Computed values

formula & space group & theory & bulk modulus K [GPa] & experiment \\
\hline
WPN & No. 156 & DFT-PBE & 241 & - \\
Ga$_7$P$_4$Sb$_3$ & No. 146 & DFT-PBE & 60 & - \\
NiPdGe$_2$ & No. 31 & MACE-MPA-0 (machine-learned potential) & 119 & - \\
NiRuGe$_2$ & No. 31 & DFT-PBEsol & 182 & - \\
SnEuN$_2$ & No. 156 & PET-OMat-S (machine-learned potential) & 83 & - \\
PdCo$_3$ & No. 44 & MEAM (force field) & 275 & - \\
titanium(III) nitride & - & DFT (LDA) & 321 & bulk modulus 288 GPa (rock salt (B1)) \\
potassium tetrafluorogallate & No. 119 & PET-MAD-S 1.6 (machine-learned potential) & 28 & - \\
Ti$_4$CN$_3$ & No. 47 & PET-MAD-S 1.6 (machine-learned potential) & 252 & - \\
ordered Hg$_{0.5}$Zn$_{0.5}$Se$_{0.5}$Te$_{0.5}$ & No. 156 & DFT (LDA) & 54 & - \\
ordered AuAl$_{1.25}$Ga$_{0.75}$ & No. 215 & MACE-MPA-0 (machine-learned potential) & 91 & - \\
Si2COS & Cc & SevenNet-l3i5 (machine-learned potential) & 55 & - \\